{"compound": "tetragonal CO2", "space_group": "P4_2/mnm", "system": "initial structure: P41212", "method": "rev-vdW-DF2", "energy relative to the R-3c phase [meV per atom]": -1.74}